Calculated properties

According to PBEsol, Na3Li2SbO5 (Cm) has a mixing energy relative to Li$_{5}$SbO$_{5}$ and Na$_{5}$SbO$_{5}$ in the C2/m structure of 34.41 meV/atom. According to RPA@r2SCAN, Na$_{2}$Li$_{3}$SbO$_{5}$ (Cm) has a mixing energy relative to Li$_{5}$SbO$_{5}$ and Na$_{5}$SbO$_{5}$ in the C2/m structure of 51.82 meV/atom.